Relaxed structures from a DFT study of an ordered monolayer of the carboxylic acid C13H26O2 (R-COOH → RCOO* + ½ H2, R = dodecyl) on bare Nb(110)

They can include metastable forms, forms that only their symmetry keeps from distorting, and reference structures, such as a clean host or a free molecule. Many lattices were held, and may come from another functional. Learned potentials proposed many of the starting structures, and made any amorphous part.

A slab (26 C, 50 H, 20 Nb and 4 O atoms), relaxed in rev-vdW-DF2 with the first 10 atoms held:
100
Lattice="2.8527 8.0686 0 -3.8036 2.6895 0 0 0 42" pbc="T T F"
Nb -1.902 1.345 1
Nb -2.853 4.034 1
Nb 0 4.034 1
Nb -0.951 6.724 1
Nb 1.902 6.724 1
Nb 0 0 3.329
Nb -0.951 2.69 3.329
Nb -1.902 5.379 3.329
Nb 0.951 5.379 3.329
Nb 0 8.069 3.329
Nb -2.855 4.013 5.631
Nb 1.878 6.685 5.595
Nb 0.972 9.382 5.607
Nb -0.024 4.037 5.674
Nb -0.992 6.719 5.665
Nb -0.986 2.605 7.93
Nb -0.077 7.98 7.948
Nb -0.982 10.668 7.87
Nb 0.89 5.429 8.023
Nb -2.002 5.298 8.07
O -2.459 3.483 9.315
O -1.484 7.209 9.39
O -0.888 1.158 9.477
C 0.354 1.767 9.734
O -0.395 5.241 9.706
C -0.247 6.608 9.824
H 0.55 3.425 11.043
H 0.471 8.231 10.991
C 0.564 2.326 11.124
C 0.237 7.165 11.148
H -2.217 4.732 11.426
H 1.2 6.676 11.386
H -1.47 2.15 11.838
H -1.773 7.276 11.923
C -0.448 1.93 12.201
C -0.767 7.037 12.307
H -0.409 0.844 12.408
H -0.81 5.991 12.663
H -0.401 9.014 13.083
H -0.094 3.81 13.171
C -0.166 2.744 13.464
C -0.466 7.979 13.473
H 0.834 2.479 13.862
H 0.53 7.755 13.903
H 1.279 5.417 14.116
H -2.21 2.823 14.155
C -1.204 2.627 14.575
C -1.531 7.932 14.573
H -1.233 1.592 14.967
H -1.577 6.912 15.004
H 2.543 7.276 15.249
H -0.874 4.632 15.292
C -0.936 3.61 15.714
C -1.313 8.951 15.692
H 0.061 3.407 16.151
H -0.326 8.779 16.163
H 0.417 6.404 16.296
H -2.989 3.761 16.368
C -1.991 3.591 16.816
C 1.405 6.244 16.769
H 1.357 5.238 17.229
H -2.034 2.583 17.272
H -1.694 5.638 17.439
H 1.666 8.297 17.395
C -1.744 4.634 17.904
C 1.619 7.293 17.861
H -1.194 9.826 18.33
H -0.748 4.465 18.357
H 0.001 2.104 18.544
H -0.449 7.451 18.484
C 0.544 7.295 18.948
C -2.807 4.638 19
H 0.5 6.296 19.422
H -2.848 3.637 19.473
H 0.808 9.357 19.548
H 1.268 4.007 19.598
C 0.775 8.357 20.024
C -2.569 5.697 20.074
H -1.569 5.547 20.522
H 1.775 8.208 20.474
H -0.822 3.149 20.733
H -1.282 8.503 20.687
C -0.278 8.362 21.132
C 0.181 3.01 21.18
H -0.303 7.368 21.619
H 0.157 2.015 21.664
H -2.885 2.361 21.703
H 0.426 5.076 21.753
C 0.419 4.083 22.241
C -0.036 9.437 22.192
H 0.977 9.308 22.613
H -2.374 6.643 22.668
H 1.719 6.888 22.943
H -1.634 4.22 22.979
C -1.061 9.43 23.325
C -0.613 4.075 23.369
H -0.6 3.114 23.911
H -1.045 8.471 23.868
H -0.415 4.874 24.1
H -0.856 10.23 24.055

A slab (26 C, 50 H, 20 Nb and 4 O atoms), relaxed in rev-vdW-DF2 with the first 10 atoms held:
100
Lattice="2.8527 8.0686 0 -3.8036 2.6895 0 0 0 42" pbc="T T F"
Nb -1.902 1.345 1
Nb -2.853 4.034 1
Nb 0 4.034 1
Nb -0.951 6.724 1
Nb 1.902 6.724 1
Nb 0 0 3.329
Nb -0.951 2.69 3.329
Nb -1.902 5.379 3.329
Nb 0.951 5.379 3.329
Nb 0 8.069 3.329
Nb -2.839 4.019 5.631
Nb -0.012 4.055 5.611
Nb -0.951 6.771 5.621
Nb -1.87 1.323 5.657
Nb 1.909 6.724 5.665
Nb -1.914 5.437 7.803
Nb -3.704 2.708 8.034
Nb -0.853 2.711 7.965
Nb 0.913 5.468 8.05
Nb 0.024 8.066 7.995
O -0.644 4.461 9.325
O -1.424 8.952 9.42
O -2.28 2.907 9.637
O 1.414 8.364 9.574
C -2.064 4.277 9.714
C 1.205 7.007 9.805
C -2.459 4.913 11.022
H -2.205 5.99 10.98
H 0.24 2.166 11.073
C 0.745 6.691 11.204
H 0.621 5.598 11.293
H -0.257 7.142 11.331
H -0.753 4.29 12.221
H 1.781 8.311 12.197
H -1.108 9.48 12.158
H -2.148 3.202 12.313
C -1.855 4.267 12.278
C 1.683 7.214 12.299
H -2.081 6.069 13.449
C -2.326 4.99 13.54
H 0.372 2.249 13.596
C 1.139 6.862 13.682
H 1.08 5.76 13.782
H 0.093 7.226 13.757
H 2.005 8.533 14.748
C -1.727 4.459 14.842
H -0.624 4.535 14.8
H -0.826 9.742 14.822
H -1.957 3.381 14.945
C 1.936 7.432 14.853
H -2.032 6.294 15.942
H 0.454 2.439 16.103
C -2.246 5.212 16.067
C 1.297 7.089 16.199
H 0.231 7.396 16.174
H 1.29 5.989 16.331
H -0.877 0.773 17.266
C -1.662 4.74 17.397
H -0.563 4.868 17.388
C 1.964 7.743 17.408
H -1.842 3.653 17.514
H -0.778 10.119 17.469
H -2.081 6.57 18.472
H 0.447 2.665 18.59
C -2.257 5.481 18.595
H 0.167 7.624 18.598
C 1.249 7.41 18.717
H 1.322 6.321 18.909
H -1.172 1.197 19.737
C -1.704 5.034 19.947
C 1.768 8.178 19.931
H -0.611 5.202 19.976
H -1.845 3.94 20.057
H -0.954 10.667 20.07
H -2.234 6.843 21.01
H -0.076 7.942 21.029
H 0.346 2.883 21.093
C -2.365 5.748 21.126
C 1.011 7.832 21.213
H 1.171 6.762 21.455
H -1.629 1.688 22.173
C 1.396 8.689 22.418
C -1.825 5.32 22.49
H -0.737 5.517 22.535
H -0.37 0.525 22.614
H -1.937 4.222 22.6
H 1.368 4.423 23.53
H -0.469 8.372 23.454
H 0.201 3.105 23.623
C -2.52 6.017 23.66
C 0.614 8.329 23.68
H 0.826 7.276 23.948
H -2.175 2.218 24.634
C 0.922 9.237 24.869
C -1.958 5.617 25.023
H -0.861 1.129 25.136
H -0.886 5.865 25.099
H -2.057 4.532 25.191
H -2.482 6.131 25.844
H 0.343 8.95 25.76

A slab (26 C, 50 H, 20 Nb and 4 O atoms), relaxed in rev-vdW-DF2 with the first 10 atoms held:
100
Lattice="2.8527 8.0686 0 -3.8036 2.6895 0 0 0 42" pbc="T T F"
Nb -1.902 1.345 1
Nb -2.853 4.034 1
Nb 0 4.034 1
Nb -0.951 6.724 1
Nb 1.902 6.724 1
Nb 0 0 3.329
Nb -0.951 2.69 3.329
Nb -1.902 5.379 3.329
Nb 0.951 5.379 3.329
Nb 0 8.069 3.329
Nb -1.849 1.355 5.646
Nb -0.011 4.05 5.633
Nb -0.972 6.704 5.613
Nb 1.929 6.712 5.642
Nb -2.878 4.032 5.657
Nb 0.006 7.984 7.873
Nb -0.948 2.716 7.991
Nb -1.971 5.402 8.013
Nb 0.947 5.408 7.982
Nb -0.959 10.722 8.027
O -2.295 3.718 9.426
O -0.57 6.329 9.419
O -1.439 8.474 9.542
O -0.73 1.365 9.605
C 0.498 1.995 9.791
C -0.385 7.636 9.932
H 0.794 3.76 10.972
C 0.726 2.672 11.144
C 0.172 7.852 11.297
H 0.554 8.884 11.292
H 1.049 7.195 11.428
H -2.082 5.046 11.505
H -1.338 2.646 11.786
H -1.854 7.947 12.056
C -0.343 2.437 12.22
C -0.849 7.701 12.441
H -0.351 1.377 12.538
H -0.896 6.654 12.788
H -0.05 4.402 13.049
H -0.467 9.671 13.205
C -0.113 3.36 13.422
C -0.541 8.64 13.604
H 0.875 3.146 13.873
H 0.454 8.409 14.031
H -2.181 3.477 14.051
H 1.208 6.09 14.242
C -1.188 3.298 14.508
C -1.602 8.611 14.7
H -1.231 2.279 14.939
H -0.898 5.331 15.181
H -1.648 7.601 15.153
H 2.49 7.966 15.323
C -0.956 4.319 15.627
C 2.432 6.963 15.79
H 0.034 4.14 16.088
H -3.021 4.481 16.256
H -0.384 9.485 16.262
H 0.361 7.128 16.386
C -2.028 4.315 16.718
C 1.347 6.972 16.864
H -2.078 3.311 17.182
H 1.293 5.974 17.341
H -1.741 6.368 17.337
H -1.233 0.964 17.453
C -1.794 5.365 17.805
C 1.568 8.036 17.935
H -0.803 5.2 18.268
H -0.055 2.845 18.437
H 2.557 7.882 18.408
H -0.501 8.205 18.544
C 0.939 2.687 18.898
C 0.489 8.055 19.015
H -2.91 4.379 19.375
H 1.212 4.749 19.493
H 0.441 7.06 19.5
H -2.101 2.053 19.592
C 1.175 3.751 19.971
C 0.716 9.127 20.079
H -1.629 6.289 20.422
H -1.138 0.915 20.534
H -0.882 3.903 20.633
H -1.344 9.274 20.725
C 0.121 3.762 21.079
C -0.343 9.139 21.178
H 0.095 2.769 21.568
H 0.373 5.83 21.643
H -2.962 3.142 21.74
H -0.369 8.148 21.671
C 0.364 4.84 22.135
C -2.965 2.152 22.233
H 1.375 4.709 22.559
H -1.954 2.03 22.661
H -1.685 4.992 22.882
H 1.637 7.663 22.969
C -0.663 4.842 23.267
C 2.659 7.521 23.359
H -0.653 3.885 23.814
H -1.129 9.251 23.903
H -0.456 5.644 23.993
H 0.001 0.254 24.09

A slab (26 C, 50 H, 20 Nb and 4 O atoms), relaxed in rev-vdW-DF2 with the first 10 atoms held:
100
Lattice="2.8527 8.0686 0 -3.8036 2.6895 0 0 0 42" pbc="T T F"
Nb -1.902 1.345 1
Nb -2.853 4.034 1
Nb 0 4.034 1
Nb -0.951 6.724 1
Nb 1.902 6.724 1
Nb 0 0 3.329
Nb -0.951 2.69 3.329
Nb -1.902 5.379 3.329
Nb 0.951 5.379 3.329
Nb 0 8.069 3.329
Nb -2.887 4.025 5.626
Nb -0.023 4.014 5.643
Nb -0.929 6.716 5.63
Nb 1.884 6.714 5.629
Nb 0.926 9.4 5.665
Nb -1.949 5.289 7.924
Nb 0.972 5.321 7.928
Nb -1.048 2.66 8.041
Nb 0.006 7.938 7.978
Nb 2.802 8.083 7.997
O 0.467 1.803 9.339
O -1.451 7.016 9.34
O -0.425 4.934 9.477
O -2.334 2.46 9.735
C -0.233 6.319 9.697
C -3.398 3.259 10.069
C 0.195 6.643 11.099
H 0.452 7.715 11.122
H 1.13 6.088 11.283
C 0.045 0.795 11.513
H -1.014 1.099 11.543
H -1.85 6.168 11.682
H -3.188 4.375 11.847
H -0.843 9.429 11.976
C -0.868 6.314 12.167
H -0.581 4.177 12.461
C -0.635 10.392 12.474
H -2.414 2.307 12.735
H -0.991 7.194 12.822
C -0.53 5.113 13.053
H 0.518 5.2 13.399
H 1.256 7.729 13.483
C 2.326 7.814 13.75
H -2.494 4.887 13.947
H -0.408 0.759 14.181
C -1.447 5.037 14.273
H -1.179 8.451 14.368
H -1.108 2.965 14.822
H -1.436 6.024 14.779
C -1.138 9.462 14.816
H -0.092 9.598 15.15
C -1.066 3.967 15.293
H -0.012 4.112 15.601
H 0.688 6.652 15.687
C 1.731 6.811 16.025
H -3.017 3.835 16.224
C -1.965 3.995 16.529
H 1.749 7.823 16.476
H -1.736 7.453 16.644
H -1.936 5.012 16.97
C -1.721 8.465 17.095
H -1.601 1.958 17.163
H -0.679 8.626 17.434
C -1.584 2.976 17.6
H -0.537 3.148 17.919
H 0.105 5.626 17.966
C 1.145 5.804 18.302
H -3.548 2.845 18.5
H 1.147 6.822 18.742
C -2.503 3.018 18.82
H -2.302 6.459 18.953
H -2.488 4.038 19.253
C 1.512 4.789 19.385
H 0.712 9.054 19.468
H -1.25 7.654 19.717
C -2.129 2.006 19.902
H -1.084 2.18 20.225
H -0.463 4.653 20.261
C 0.577 4.838 20.594
H 2.559 7.26 20.798
H 0.578 5.864 21.012
C -0.198 10.115 21.12
H 0.943 2.818 21.286
H -3.032 3.065 21.558
C 0.941 3.847 21.698
H 0.119 8.078 21.757
H -1.825 6.724 22.037
C 0.172 9.093 22.195
H -1.625 1.17 22.489
H -1.036 3.701 22.557
C -0.005 3.909 22.898
H 2.021 6.349 23.167
H -0.023 4.943 23.292
C -0.721 9.17 23.433
H 0.391 1.9 23.653
H -0.623 10.149 23.931
C 0.376 2.941 24.017
H -0.46 8.394 24.171
H -2.423 5.855 24.412
H -0.335 2.991 24.857

A slab (20 Nb atoms), relaxed in rev-vdW-DF2 with the first 10 atoms held:
20
Lattice="2.8527 8.0686 0 -3.8036 2.6895 0 0 0 42" pbc="T T F"
Nb -1.902 1.345 1
Nb -2.853 4.034 1
Nb 0 4.034 1
Nb -0.951 6.724 1
Nb 1.902 6.724 1
Nb 0 0 3.329
Nb -0.951 2.69 3.329
Nb -1.902 5.379 3.329
Nb 0.951 5.379 3.329
Nb 0 8.069 3.329
Nb -1.901 1.343 5.645
Nb -2.852 4.034 5.646
Nb -0.001 4.035 5.647
Nb -0.952 6.724 5.646
Nb 1.902 6.723 5.646
Nb -3.8 2.686 7.863
Nb -0.949 2.687 7.864
Nb -1.905 5.38 7.867
Nb 0.947 5.38 7.863
Nb 0.001 8.067 7.865

A slab (13 C, 25 H, 12 Nb and 2 O atoms), relaxed in rev-vdW-DF2 with the first 6 atoms held:
52
Lattice="0.9509 5.3791 0 -3.8036 2.6895 0 0 0 42" pbc="T T F"
Nb -1.902 1.345 1
Nb -2.853 4.034 1
Nb 0 4.034 1
Nb 0 0 3.329
Nb -0.951 2.689 3.329
Nb -1.902 5.379 3.329
Nb -2.835 4.061 5.64
Nb -1.892 1.363 5.665
Nb 0.019 4.044 5.661
Nb -3.738 2.759 7.909
Nb -0.836 2.752 8.032
Nb -1.851 5.387 7.97
O -0.423 4.419 9.402
O -1.936 6.903 9.464
C -3.151 6.225 9.781
H -0.606 1.357 11.038
C -3.156 5.806 11.228
H -2.206 5.262 11.379
H -1.473 2.792 11.601
C -0.516 2.245 11.696
H 0.707 4.036 11.848
C -0.3 1.8 13.145
H -0.628 5.431 13.093
H -3.15 3.926 13.206
C -0.472 6.324 13.729
H -1.425 6.889 13.693
H -0.156 2.694 13.784
H -1.487 4.14 15.14
H 0.754 5.309 15.196
C -0.196 5.88 15.166
H -0.978 1.394 15.799
C -1.313 5.032 15.775
H -2.262 5.604 15.752
H -2.312 2.843 17.191
H -0.074 4.014 17.229
C -1.024 4.585 17.208
C -2.137 3.736 17.823
H -3.088 4.307 17.802
H -0.85 5.478 17.841
H -2.173 6.927 19.249
H -0.892 2.726 19.276
C -1.842 3.295 19.257
H -0.101 0.322 19.854
C -2.952 2.445 19.877
H -1.668 4.189 19.886
H -1.705 1.445 21.332
C -2.658 2.007 21.313
H -3.001 5.627 21.31
H -2.492 2.902 21.941
C -2.822 6.532 21.916
H 0.031 4.401 21.957
H -2.58 6.208 22.94

A slab (13 C, 25 H, 12 Nb and 2 O atoms), relaxed in rev-vdW-DF2 with the first 6 atoms held:
52
Lattice="0.9509 5.3791 0 -3.8036 2.6895 0 0 0 42" pbc="T T F"
Nb -1.902 1.345 1
Nb -2.853 4.034 1
Nb 0 4.034 1
Nb 0 0 3.329
Nb -0.951 2.689 3.329
Nb -1.902 5.379 3.329
Nb -2.875 4.014 5.644
Nb -0.013 4.024 5.666
Nb -0.96 6.698 5.659
Nb -0.975 2.565 7.977
Nb -1.923 5.299 7.957
Nb 0.936 5.346 7.987
O -1.509 7.004 9.321
O -0.424 5.028 9.615
C -1.211 1.03 9.772
H -2.542 3.959 10.904
C -0.863 1.556 11.141
H -0.908 2.658 11.062
C -3.302 3.872 11.703
H -1.667 1.259 11.844
H -3.299 2.819 12.036
H -2.919 5.846 12.441
H -0.8 4.521 12.839
C -2.945 4.817 12.851
H 0.04 2.125 13.595
C -1.628 4.549 13.571
H -1.655 3.55 14.048
H -1.323 6.609 14.127
C -1.353 5.62 14.626
H 0.798 5.376 14.748
H -2.21 5.667 15.323
C -0.069 5.436 15.431
H -0.761 2.151 15.89
H -0.105 4.468 15.967
C -0.809 1.188 16.437
H -2.466 3.668 16.667
H -1.699 1.261 17.091
C -3.365 3.738 17.308
H -3.146 5.846 17.721
H -3.415 2.784 17.867
C -3.21 4.897 18.291
H -1.072 4.734 18.615
H -0.325 2.288 18.903
C -1.998 4.796 19.218
H -1.866 6.914 19.6
H -2.049 3.851 19.795
C -1.904 5.976 20.185
H -0.705 0.506 20.555
H -2.834 6.029 20.779
C -0.699 5.915 21.123
H -1.613 1.413 21.789
H -0.734 5.014 21.757

A slab (13 C, 25 H, 12 Nb and 2 O atoms), relaxed in rev-vdW-DF2 with the first 6 atoms held:
52
Lattice="0.9509 5.3791 0 -3.8036 2.6895 0 0 0 42" pbc="T T F"
Nb -1.902 1.345 1
Nb -2.853 4.034 1
Nb 0 4.034 1
Nb 0 0 3.329
Nb -0.951 2.689 3.329
Nb -1.902 5.379 3.329
Nb -0.967 6.691 5.644
Nb -2.843 4.037 5.65
Nb 0.007 4.056 5.683
Nb -0.953 2.626 7.851
Nb -1.938 5.401 8.007
Nb -3.78 2.691 8.085
O -2.216 3.658 9.349
O -0.459 5.066 9.625
C -0.823 3.705 9.807
H -1.874 1.451 11.088
C -0.609 3.212 11.226
H 0.361 2.684 11.275
C -1.721 2.308 11.767
H -2.673 2.871 11.783
H -0.51 4.108 11.871
H -0.472 1.19 13.136
H -1.802 5.478 13.099
C -1.402 1.791 13.17
H -1.182 2.644 13.843
C -1.576 6.328 13.772
H -2.503 6.932 13.812
H -2.596 4.095 15.099
H -0.326 5.196 15.131
C -1.256 5.797 15.17
H 0.493 2.858 15.805
C -2.378 4.949 15.771
H -1.035 6.647 15.844
H -3.392 2.718 17.114
H -1.126 3.832 17.138
C -2.06 4.427 17.172
H -0.309 1.483 17.808
C -3.178 3.579 17.778
H -1.844 5.283 17.841
H 0.572 4.048 19.145
H -1.921 2.476 19.152
C -2.856 3.071 19.183
H -2.638 3.933 19.843
C 0.784 4.916 19.801
H -0.153 5.507 19.824
H -0.234 2.693 21.178
H -1.761 6.525 21.185
C -2.7 7.108 21.212
C -0.015 3.568 21.814
H -3.448 2.597 21.866
H -0.949 4.146 21.906
H 0.25 3.197 22.816

A slab (12 Nb atoms), relaxed in rev-vdW-DF2 with the first 6 atoms held:
12
Lattice="0.9509 5.3791 0 -3.8036 2.6895 0 0 0 42" pbc="T T F"
Nb -1.902 1.345 1
Nb -2.853 4.034 1
Nb 0 4.034 1
Nb 0 0 3.329
Nb -0.951 2.689 3.329
Nb -1.902 5.379 3.329
Nb -2.854 4.033 5.681
Nb -0.001 4.035 5.682
Nb -0.953 6.723 5.684
Nb -0.951 2.687 7.904
Nb -1.902 5.376 7.905
Nb -2.852 8.066 7.91

A slab (26 C, 50 H, 28 Nb and 4 O atoms), relaxed in rev-vdW-DF2 with the first 14 atoms held:
108
Lattice="-9.509 2.6895 0 -0.9509 -5.3791 0 0 0 42" pbc="T T F"
Nb -2.853 -4.034 1
Nb -9.509 -1.345 1
Nb -6.656 -1.345 1
Nb -3.804 -1.345 1
Nb -0.951 -1.345 1
Nb -7.607 1.345 1
Nb -4.754 1.345 1
Nb -7.607 -2.69 3.329
Nb -4.755 -2.69 3.329
Nb -1.902 -2.69 3.329
Nb -8.558 0 3.329
Nb -5.705 0 3.329
Nb -2.853 0 3.329
Nb 0 0 3.329
Nb -3.83 -1.371 5.62
Nb -0.95 -1.319 5.604
Nb -7.604 1.318 5.627
Nb -2.879 -4.04 5.66
Nb -9.509 -1.36 5.68
Nb -6.668 -1.364 5.678
Nb -4.767 1.338 5.677
Nb -7.701 -2.773 7.945
Nb -1.863 -2.645 7.901
Nb -2.951 -0.09 7.886
Nb -4.682 -2.728 8.036
Nb -5.81 -0.112 8.001
Nb -8.544 0.026 7.95
Nb -0.138 -0.046 7.978
O -6.218 -1.8 9.377
O -1.89 -4.094 9.473
O -8.472 -1.408 9.493
O -4.217 -4.183 9.58
C -3.074 -3.405 9.782
C -7.215 -0.823 9.776
H -1.49 -1.339 10.543
H -5.716 1.231 10.821
C -3.044 -2.725 11.132
H -3.911 -2.041 11.175
C -7.144 -0.351 11.208
H -8.049 0.27 11.348
C -1.755 -1.962 11.424
H -0.923 -2.68 11.546
H -5.015 -0.177 11.63
C -5.915 0.466 11.599
H -3.211 -3.499 11.907
H -7.258 -1.233 11.873
H -1.186 -5.125 12.112
H -2.681 -0.323 12.467
H -5.532 -2.74 12.593
C -1.874 -1.061 12.648
C -6.114 1.166 12.948
H -6.981 1.851 12.862
C -0.582 -0.323 12.993
H -9.295 1.627 13.209
C -5.843 -3.421 13.407
H -2.199 -1.656 13.523
H -4.993 -4.114 13.566
H -9.542 -0.769 13.749
H -6.389 0.42 13.72
H -2.491 -4.03 13.975
C -1.699 -4.773 14.195
H -4.49 -1.186 14.275
H -6.906 -1.892 14.505
C -9.934 -1.349 14.608
C -6.073 -2.601 14.677
H -9.151 -2.091 14.858
C -4.832 -1.823 15.115
H -1.122 0.02 15.057
H -4.004 -2.533 15.312
H -8.474 0.897 15.425
H -6.404 -3.267 15.499
H -1.426 -2.367 15.548
C -0.644 -3.11 15.802
H -3.444 0.439 15.933
H -5.867 -0.226 16.142
C -5.052 -0.947 16.348
C -8.895 0.311 16.266
H -8.121 -0.431 16.539
H -1.054 -3.699 16.646
C -3.801 -0.181 16.779
H -2.986 -0.902 16.991
H -8.418 -2.822 17.111
H -5.408 -1.575 17.189
H -0.422 -0.715 17.181
C -9.151 1.237 17.456
H -3.35 -3.29 17.597
H -5.774 -3.94 17.782
C -7.908 1.978 17.947
C -4.019 0.711 18.001
H -7.138 1.242 18.248
H -9.574 0.647 18.291
C -3.714 -3.913 18.438
H -2.905 -4.639 18.651
H -9.907 -1.722 18.809
H -7.425 -1.152 18.81
H -4.388 0.095 18.845
C -9.144 -2.46 19.118
H -2.296 -1.636 19.285
H -4.738 -2.303 19.451
C -7.898 -1.732 19.621
C -3.932 -3.028 19.666
H -8.647 2.341 19.945
H -7.149 -2.447 19.998
C -2.671 -2.279 20.098
H -1.864 -2.982 20.364
H -8.135 -1.032 20.438
H -4.299 -3.653 20.501
H -2.858 -1.637 20.973

A slab (26 C, 50 H, 28 Nb and 4 O atoms), relaxed in rev-vdW-DF2 with the first 14 atoms held:
108
Lattice="-9.509 2.6895 0 -0.9509 -5.3791 0 0 0 42" pbc="T T F"
Nb -2.853 -4.034 1
Nb -9.509 -1.345 1
Nb -6.656 -1.345 1
Nb -3.804 -1.345 1
Nb -0.951 -1.345 1
Nb -7.607 1.345 1
Nb -4.754 1.345 1
Nb -7.607 -2.69 3.329
Nb -4.755 -2.69 3.329
Nb -1.902 -2.69 3.329
Nb -8.558 0 3.329
Nb -5.705 0 3.329
Nb -2.853 0 3.329
Nb 0 0 3.329
Nb -0.981 -1.37 5.624
Nb -4.748 1.323 5.627
Nb -7.611 1.368 5.602
Nb -2.865 -4.041 5.678
Nb -6.658 -1.361 5.677
Nb -3.815 -1.364 5.681
Nb -9.539 -1.35 5.661
Nb -0.094 -0.093 7.887
Nb -8.53 0.039 7.904
Nb -5.695 0.031 7.934
Nb -4.844 -2.765 7.956
Nb -7.746 -2.743 7.963
Nb -1.833 -2.728 8.049
Nb -2.952 -0.106 7.999
O -3.375 -1.788 9.396
O -8.553 -1.43 9.456
O -5.626 -1.375 9.497
O -1.366 -4.187 9.585
C -4.366 -0.795 9.762
C -9.724 -0.734 9.796
H -8.169 1.338 10.595
H -2.319 0.619 10.781
H -5.001 0.638 11.144
C -4.3 -0.218 11.156
C -9.662 -0.111 11.174
H -1.027 -2.134 11.283
H -7.519 -0.067 11.446
C -8.365 0.646 11.442
C -2.925 0.251 11.631
H -4.721 -0.956 11.87
H -9.782 -0.927 11.915
H -2.372 -0.613 12.042
H -7.765 -2.581 12.095
H -4.023 -3.038 12.164
C -3.971 -4.013 12.687
C -8.388 1.454 12.735
H -9.219 2.184 12.688
C -8.023 -3.187 12.987
H -6.257 1.451 13.096
H -1.873 -4.248 13.17
H -4.922 -4.107 13.243
H -6.468 -0.954 13.622
H -8.615 0.793 13.595
C -2.819 -4.016 13.693
H -2.207 -1.944 13.782
H -8.869 -1.541 14.098
C -8.063 -2.289 14.222
H -2.027 0.534 14.407
C -2.636 -2.705 14.463
C -6.746 -1.566 14.503
H -5.937 -2.311 14.621
H -3.621 -2.307 14.774
H -8.346 -2.892 15.108
H -5.205 0.674 15.187
H -0.852 -3.467 15.429
H -0.645 -1.001 15.557
H -7.611 0.07 15.624
C -1.739 -2.861 15.694
C -6.803 -0.678 15.746
C -5.492 0.046 16.054
H -4.679 -0.697 16.17
C -1.268 -1.538 16.298
H -2.28 -3.448 16.461
H -2.142 -0.882 16.489
H -7.093 -1.294 16.62
H -4.937 -3.084 16.769
H -6.386 1.652 17.196
C -5.566 0.915 17.309
H -9.73 -2.615 17.415
H -9.142 0.28 17.417
C -5.217 -3.727 17.627
C -0.476 -1.715 17.594
H -3.443 0.918 17.737
H -5.846 0.282 18.174
C -9.447 2.288 18.162
H -1.728 -5.072 18.306
H -1.117 -2.205 18.35
H -3.691 -1.494 18.39
H -6.125 -2.141 18.779
C -5.305 -2.875 18.894
C -4.004 -2.146 19.223
H -8.409 -1.498 19.253
H -3.186 -2.864 19.406
H -7.871 1.396 19.351
C -8.694 2.124 19.483
H -5.594 -3.522 19.743
C -9.078 -1.939 20.017
H -4.104 -1.517 20.122
H -9.902 -1.214 20.147
H -9.372 1.683 20.239
H -7.478 -2.799 21.225
C -8.321 -2.098 21.334
H -7.914 -1.136 21.686
H -8.98 -2.492 22.125

A slab (26 C, 50 H, 28 Nb and 4 O atoms), relaxed in rev-vdW-DF2 with the first 14 atoms held:
108
Lattice="-9.509 2.6895 0 -0.9509 -5.3791 0 0 0 42" pbc="T T F"
Nb -2.853 -4.034 1
Nb -9.509 -1.345 1
Nb -6.656 -1.345 1
Nb -3.804 -1.345 1
Nb -0.951 -1.345 1
Nb -7.607 1.345 1
Nb -4.754 1.345 1
Nb -7.607 -2.69 3.329
Nb -4.755 -2.69 3.329
Nb -1.902 -2.69 3.329
Nb -8.558 0 3.329
Nb -5.705 0 3.329
Nb -2.853 0 3.329
Nb 0 0 3.329
Nb -3.822 -1.358 5.643
Nb -0.968 -1.356 5.609
Nb -7.608 1.326 5.626
Nb -2.895 -4.056 5.664
Nb -9.521 -1.375 5.671
Nb -6.664 -1.358 5.669
Nb -4.756 1.34 5.672
Nb -7.695 -2.74 7.935
Nb -1.95 -2.717 7.923
Nb -0.1 -0.117 7.901
Nb -8.588 0.005 7.921
Nb -4.724 -2.714 8.041
Nb -5.801 -0.064 7.956
Nb -2.886 -0.063 7.975
O -2.176 -4.372 9.333
O -6.238 -1.76 9.332
O -8.473 -1.33 9.555
O -4.442 -4.101 9.659
C -7.207 -0.75 9.716
C -3.2 -3.473 9.789
H -8.081 1.629 10.57
H -3.877 -1.063 10.845
H -5.917 0.293 11.045
H -1.816 -2.561 11.108
C -6.937 -0.136 11.066
C -2.858 -2.933 11.161
C -7.941 0.955 11.441
H -8.931 0.502 11.636
C -3.774 -1.817 11.65
H -4.789 -2.218 11.831
H -6.93 -0.94 11.83
H -2.856 -3.785 11.873
H -9.497 -1.789 12.12
H -7.429 -3.181 12.417
H -4.233 0.752 12.533
C -7.482 1.782 12.638
H -2.217 -0.749 12.698
C -3.239 -1.127 12.907
C -9.38 -2.453 12.998
H -9.438 2.52 13.212
C -4.12 0.032 13.368
H -7.345 1.123 13.518
H -5.139 -0.345 13.585
H -3.128 -1.863 13.727
H -9.907 0.206 13.767
H -7.87 -1.261 13.989
H -5.557 -2.743 14.189
C -8.885 -1.654 14.204
H -3.522 -4.223 14.379
C -9.792 -0.496 14.615
C -3.588 0.77 14.596
H -1.3 -3.572 14.827
C -5.438 -3.452 15.032
H -8.759 -2.339 15.066
H -5.503 1.54 15.244
H -0.763 -0.553 15.431
H -3.468 0.059 15.436
H -8.251 0.636 15.63
C -9.272 0.259 15.839
H -5.946 -0.837 15.853
H -3.905 -2.308 16.045
C -4.92 -2.701 16.257
C -0.651 -1.264 16.272
H -1.672 -1.64 16.484
C -5.825 -1.549 16.693
H -9.161 -0.449 16.683
H -6.841 -1.939 16.902
H -2.071 -4.021 17.104
H -4.798 -3.41 17.098
H -9.559 -2.837 17.286
C -0.12 -0.522 17.499
H -6.326 1.067 17.535
H -4.29 -0.414 17.706
C -1.956 -4.736 17.942
C -5.305 -0.804 17.921
H -2.024 0.267 18.16
H -9.516 1.454 18.338
C -6.2 0.35 18.37
H -7.215 -0.035 18.593
H -2.454 -2.112 18.788
H -5.182 -1.517 18.758
H -9.913 -0.931 18.952
C -1.421 -3.997 19.17
H -7.648 -2.408 19.227
H -5.596 -3.909 19.364
C -2.317 -2.838 19.606
C -5.658 1.088 19.594
H -3.318 -3.2 19.896
H -1.306 -4.714 20.004
C -7.505 -3.137 20.043
H -7.553 1.877 20.335
H -5.53 0.369 20.425
H -1.895 -2.296 20.468
H -7.079 -2.598 20.903
